Simulation summary

Calculations on interstitial H near the GeO₂/Ge(110) interface (on the a-GeO₂ side, 0.9 Å from interface 2, bonds to O: 1 at charge +1, 1 at charge -1) with TASK (remark: one site in one model; includes a wider rearrangement of the stack; the H stays a proton, with its electrons on the stack's own atoms; the same calculation in HSE06 missed its lab check) yield an effective U for charge state 0 of -0.52 eV.

Calculations on a Ga vacancy near the interface of pseudomorphic Al0.5Ga0.5N on GaN(0001) (3.5 Å into the Al0.5Ga0.5N from interface 2, the N face, (000-1), of GaN against Al0.5Ga0.5N, at a site bonded to 4 N) with TASK (remark: one site in one model; a broken-symmetry spin state; the same calculation in HSE06 missed its lab check) yield an effective U for charge state 0 of 0.84 eV.

With DFT-r2SCAN, we obtain for interstitial C near the interface between nitrided SiO₂ and the (112̄0) face of 4H-SiC (2.3 Å into the 4H-SiC from interface 2, bonded to 1 C + 1 N + 1 Si at charge +2, bonded to 4 Si at charge -1) (remark: one site in one model; the defect moves or rebonds away from this site; its depth differs with its charge; the same calculation in HSE06 missed its lab check) an effective U for charge state +1 of 1.36 eV and an effective U for charge state 0 of 1.73 eV.

Calculations on N on O's site near the interface of amorphous Al2O3 on amorphous InGaZn4O7 (6.4 Å into the amorphous InGaZn4O7 from interface 1, at a site bonded to 1 Ga + 1 In + 2 Zn) with DFT-r2SCAN (remark: one site in one model; includes a wider rearrangement of the stack; the same calculation in HSE06 missed its lab check) yield an effective U for charge state +1 of 0.24 eV and an effective U for charge state 0 of -0.57 eV.

Calculations on H interstitial near the amorphous HfO₂/amorphous SiO₂ interface (4.0 Å deep in the amorphous HfO₂ measured from interface #1, number of bonds: 1 to O for charge +2 e, 3 to Hf for charge -1 e) with DFT-HSE06 (remark: one site in one model; the H stays a proton, with its electrons on the stack's own atoms; its depth differs with its charge; this method missed its lab check) yield an effective U for charge state 0 of -3.10 eV.

With TASK, we obtain for interstitial O in the near-interface region of the Al₂O₃/GaN(0001) system (0.1 Å into the amorphous Al2O3 from interface 2, the N face, (000-1), of GaN against Al2O3, bonded to 3 Al at charge 0, bonded to 3 Al at charge -2) (remark: one site in one model; includes a wider rearrangement of the stack; the defect moves or rebonds away from this site; not converged with the cell's size; its depth differs with its charge; the same calculation in HSE06 missed its lab check) an effective U for charge state -1 of -0.41 eV.

Calculations on O interstitial near the interface of noncrystalline SiO₂ on noncrystalline InGaZnO₄ (model 2) (on the a-InGaZnO₄ side, 5.2 Å from interface 2, bonds: 1 O at charge +2, 1 Si and 2 Zn at charge -2) with HISS (remark: one site in one model; the defect moves or rebonds away from this site; its depth differs with its charge; the same calculation in HSE06 missed its lab check) yield an effective U for charge state +1 of 0.74 eV, an effective U for charge state 0 of 0.51 eV and an effective U for charge state -1 of -0.15 eV.

Calculations on Zr replacing Al near the interface of an amorphous ZrO₂ layer on amorphous Al₂O₃ (distance to interface 1 = 0.8 Å, in a-Al₂O₃, O coordination number 5) with DFT-r2SCAN (remark: one site in one model; includes a wider rearrangement of the stack; not converged with the cell's size; the same calculation in HSE06 missed its lab check) yield an effective U for charge state 0 of 0.06 eV.